Calculated properties

bare Pt(111) substrate, ordered monolayer of the carboxylic acid C8H8O2 (R-COOH → RCOO* + ½ H2, R = benzyl), molecular coverage 5 nm⁻², 2 per periodic cell by r2SCAN+rVV10 on rev-vdW-DF2 geometries (remark: not checked against measurements) -> reaction energy per molecule (from the uncoated surface and the gas, negative if favourable) -0.75 eV, work function of the uncoated surface 5.84 eV
pristine AlN(101̄0), ordered monolayer of the thiol C11H24OS (R-SH → RS* + H*, R = 11-hydroxyundecyl, H* on a surface anion), molecular coverage 3.24 nm⁻², 1 per periodic cell by BEEF-vdW on rev-vdW-DF2 geometries (remark: not checked against measurements) -> reaction energy per molecule (from the uncoated surface and the gas, negative if favourable) -3.56 eV
uncoated rutile-phase SnO₂(110), ordered monolayer of the thiol C6HF5S (R-SH → RS* + H*, R = pentafluorophenyl, H* on a surface anion), molecular coverage 3.11 nm⁻², 2 per periodic cell by rev-vdW-DF2 (remark: not checked against measurements; sensitive to the slab's thickness) -> reaction energy per molecule (from the uncoated surface and the gas, negative if favourable) -1.98 eV, reaction energy per area (from the uncoated surface and the gas, negative if favourable) -6.2 eV/nm²
bare Co(0001), ordered monolayer of the thiol C12H10S (R-SH → RS* + ½ H2, R = biphenyl-4-yl), 3.17 molecules per nm², 1 per cell by r2SCAN+rVV10 on rev-vdW-DF2 geometries (remark: not checked against measurements) -> reaction energy per molecule (from the uncoated surface and the gas, negative if favourable) -2.46 eV, work function of the uncoated surface 5.14 eV
pristine (101̄0) surface of wurtzite ZnO, ordered monolayer of the alcohol C4H10O (R-OH → RO* + H*, R = butyl, H* on a surface anion), molecular coverage 3.98 nm⁻², 2 per periodic cell by BEEF-vdW on rev-vdW-DF2 geometries (remark: not checked against measurements; protons moved, so the layer isn't quite the equation's product) -> reaction energy per molecule (from the uncoated surface and the gas, negative if favourable) -1.32 eV
bare tetragonal SrTiO3(001), SrO-ended, ordered monolayer of the phosphonic acid C12H27O3P (R-PO(OH)2 → RPO3H* + H*, R = dodecyl, H* on a surface anion), molecular coverage 2.2 nm⁻², 2 per periodic cell by r2SCAN+rVV10 on rev-vdW-DF2 geometries (remark: not checked against measurements; protons moved, so the layer isn't quite the equation's product; includes a rearrangement of the surface) -> reaction energy per molecule (from the uncoated surface and the gas, negative if favourable) -4.44 eV
bare GaN(10-10), ordered monolayer of the thiol C12H23F3S (R-SH → RS* + H*, R = 12,12,12-trifluorododecyl, H* on a surface anion), 3.04 molecules per nm², 1 per cell by BEEF-vdW on rev-vdW-DF2 geometries (remark: not checked against measurements) -> reaction energy per molecule (from the uncoated surface and the gas, negative if favourable) -3.28 eV
bare Al(111), ordered monolayer of the carboxylic acid C19H38O2 (R-COOH → RCOO* + ½ H2, R = octadecyl), 4.15 molecules per nm², 2 per cell by r2SCAN+rVV10 on rev-vdW-DF2 geometries (remark: not checked against measurements; a thicker slab binds a little more weakly) -> reaction energy per molecule (from the uncoated surface and the gas, negative if favourable) -3.26 eV
pristine TiC(100), ordered monolayer of the phosphonic acid C4H11O3P (R-PO(OH)2 → RPO3H* + ½ H2, R = butyl), molecular coverage 4.29 nm⁻², 2 per periodic cell by optB88-vdW on rev-vdW-DF2 geometries (remark: not checked against measurements) -> reaction energy per molecule (from the uncoated surface and the gas, negative if favourable) -2.36 eV
bare Rh(111) substrate, ordered monolayer of the amine C6H7N (R-NH2 → RNH2*, R = phenyl), molecular coverage 4.6 nm⁻², 2 per periodic cell by optB88-vdW on rev-vdW-DF2 geometries (remark: not checked against measurements; not every molecule is bonded to the surface) -> reaction energy per molecule (from the uncoated surface and the gas, negative if favourable) -1.26 eV
bare θ-TaN(0001), Ta termination, ordered monolayer of the amine C6H7N (R-NH2 → RNH2*, R = phenyl), molecular coverage 3.36 nm⁻², 1 per periodic cell by BEEF-vdW on rev-vdW-DF2 geometries (remark: not checked against measurements; the uncoated surface has a lower, rebuilt form; a ring has leant over, and binds through its carbons) -> reaction energy per molecule (from the uncoated surface and the gas, negative if favourable) -1.90 eV
bare Au(111) substrate, ordered monolayer of the carboxylic acid C3H6O2 (R-COOH → RCOO* + ½ H2, R = ethyl), molecular coverage 4.58 nm⁻², 1 per periodic cell by BEEF-vdW on rev-vdW-DF2 geometries (remark: not checked against measurements; without the herringbone reconstruction) -> reaction energy per molecule (from the uncoated surface and the gas, negative if favourable) 0.36 eV, work function of the uncoated surface 5.34 eV
pristine NiAl(110), ordered monolayer of the phosphonic acid C11H25O4P (R-PO(OH)2 → RPO3H* + ½ H2, R = 11-hydroxyundecyl), molecular coverage 3.46 nm⁻², 2 per periodic cell by rev-vdW-DF2 (remark: not checked against measurements) -> reaction energy per molecule (from the uncoated surface and the gas, negative if favourable) -3.14 eV, reaction energy per area (from the uncoated surface and the gas, negative if favourable) -10.9 eV/nm², work function of the uncoated surface 4.92 eV
bare Cu(110) substrate, ordered monolayer of the phosphonic acid C4H11O3P (R-PO(OH)2 → RPO3H* + ½ H2, R = butyl), molecular coverage 4.46 nm⁻², 2 per periodic cell by BEEF-vdW on rev-vdW-DF2 geometries (remark: not checked against measurements; a thicker slab binds a little more weakly) -> reaction energy per molecule (from the uncoated surface and the gas, negative if favourable) -1.66 eV
uncoated rutile-phase TiO₂(110), ordered monolayer of the phosphonic acid C18H39O3P (R-PO(OH)2 → RPO3H* + H*, R = octadecyl, H* on a surface anion), molecular coverage 2.61 nm⁻², 1 per periodic cell by r2SCAN+rVV10 on rev-vdW-DF2 geometries (remark: not checked against measurements; sensitive to the slab's thickness) -> reaction energy per molecule (from the uncoated surface and the gas, negative if favourable) -4.28 eV
bare Ir(111) substrate, ordered monolayer of the carboxylic acid C12H24O3 (R-COOH → RCOO* + ½ H2, R = 11-hydroxyundecyl), molecular coverage 4.49 nm⁻², 2 per periodic cell by r2SCAN+rVV10 on rev-vdW-DF2 geometries (remark: not checked against measurements; a thicker slab probably binds a little more strongly) -> reaction energy per molecule (from the uncoated surface and the gas, negative if favourable) -1.89 eV
bare Ta(110), ordered monolayer of the thiol C6H5F9S (R-SH → RS* + ½ H2, R = 1H,1H,2H,2H-perfluorohexyl), 3.72 molecules per nm², 2 per cell by BEEF-vdW on rev-vdW-DF2 geometries (remark: not checked against measurements) -> reaction energy per molecule (from the uncoated surface and the gas, negative if favourable) -2.94 eV, work function of the uncoated surface 5.01 eV
bare Ag(111) substrate, ordered monolayer of the sulfonic acid C4H10O3S (R-SO3H → RSO3* + ½ H2, R = butyl), molecular coverage 3.97 nm⁻², 2 per periodic cell by r2SCAN+rVV10 on rev-vdW-DF2 geometries (remark: not checked against measurements) -> reaction energy per molecule (from the uncoated surface and the gas, negative if favourable) -1.39 eV, work function of the uncoated surface 4.55 eV
bare Pd(111) substrate, ordered monolayer of the thiol C4H10S (R-SH → RS* + ½ H2, R = butyl), molecular coverage 4.36 nm⁻², 2 per periodic cell by optB88-vdW on rev-vdW-DF2 geometries (remark: not checked against measurements; r2SCAN+rVV10's magnetism here may be an artefact) -> reaction energy per molecule (from the uncoated surface and the gas, negative if favourable) -1.88 eV
bare Ni(111), ordered monolayer of the carboxylic acid C13H10O2 (R-COOH → RCOO* + ½ H2, R = biphenyl-4-yl), 4.81 molecules per nm², 2 per cell by rev-vdW-DF2 (remark: not checked against measurements) -> reaction energy per molecule (from the uncoated surface and the gas, negative if favourable) -1.52 eV, reaction energy per area (from the uncoated surface and the gas, negative if favourable) -7.3 eV/nm², work function of the uncoated surface 5.36 eV
pristine MgO(100), ordered monolayer of the phosphonic acid C8H19O3P (R-PO(OH)2 → RPO3H* + H*, R = octyl, H* on a surface anion), molecular coverage 4.55 nm⁻², 2 per periodic cell by BEEF-vdW on rev-vdW-DF2 geometries (remark: not checked against measurements; protons moved, so the layer isn't quite the equation's product; the molecules pull a cation off the surface, and may etch it) -> reaction energy per molecule (from the uncoated surface and the gas, negative if favourable) -2.63 eV
bare Mo(110), ordered monolayer of the carboxylic acid C7H5F9O2 (R-COOH → RCOO* + ½ H2, R = 1H,1H,2H,2H-perfluorohexyl), 2.38 molecules per nm², 1 per cell by rev-vdW-DF2 (remark: not checked against measurements; a carboxylate has bent over, and binds through its carbon too) -> reaction energy per molecule (from the uncoated surface and the gas, negative if favourable) -2.78 eV, reaction energy per area (from the uncoated surface and the gas, negative if favourable) -6.6 eV/nm²
bare WC(0001), ending in W, ordered monolayer of the phosphonic acid C8H19O3P (R-PO(OH)2 → RPO3H* + ½ H2, R = octyl), 3.42 molecules per nm², 1 per cell by optB88-vdW on rev-vdW-DF2 geometries (remark: not checked against measurements) -> reaction energy per molecule (from the uncoated surface and the gas, negative if favourable) -3.52 eV
bare RuO2(110), ordered monolayer of the amine C8H19N (R-NH2 → RNH2*, R = octyl), 2.55 molecules per nm², 1 per cell by optB88-vdW on rev-vdW-DF2 geometries (remark: not checked against measurements; r2SCAN+rVV10's magnetism here may be an artefact; without spin, though the layer may be magnetic) -> reaction energy per molecule (from the uncoated surface and the gas, negative if favourable) -3.06 eV